TaNiAl2 in I4/mmm / DFT (PBE) (remark: doubtful: it includes the strain energy of another functional's geometry) / formation energy from the elements -0.11 eV atom⁻¹